First-principles data

amorphous InGaZnO$_4$, Zn atom (bonded to 6 O; 3.93 Å from the defect) at interstitial H (charge -1; as a hydroxyl; nearest metals Ga at 2.4 Å, Ga at 2.5 Å, Ga at 2.7 Å, In at 2.8 Å and Ga at 2.9 Å)
functional: DFT (r2SCAN)
remark: such values missed their lab check; a learned potential made the glass; it may ionize in a larger cell; metals trap two of the electrons, and in HSE06 such forms are almost never as stable as charge +1
C_Q(⁶⁷Zn): 20.2 MHz
asymmetry parameter of the nuclear quadrupole interaction: 0.47